Simulation summary

* dissociative ionization of gaseous Pd(PF3)2 by electron impact to give Pd(PF3) + PF3⁺ + 2 e⁻: ωB97M-V//ωB97X-D3(BJ) (remark: not checked against measurements) thermochemical threshold energy at 0 K 12.57 eV
* Cu + Cd system (two neutral atoms in free space), lowest state found, repulsive part of V(R), classical collision of moving Cu with stationary Cd, lab-frame projectile energy: scalar-relativistic r²SCAN (remark: not checked against measurements) nuclear stopping cross section (at 157 eV) 314 eV Å², nuclear stopping cross section (at 470 eV) 594 eV Å², nuclear stopping cross section (at 1565 eV) 1070 eV Å², nuclear stopping cross section (at 4696 eV) 1720 eV Å²